crystal & space group & system & theory & specific surface energy [J m-2] \\
\hline
CsCl-type HfCo & - & (210) surface plane & r2SCAN meta-GGA & 2.53 \\
orthorhombic CsZr12Si12Te8Se4Br & Cmmm, no. 65 & (010) surface plane & r2SCAN+rVV10 & 0.17 \\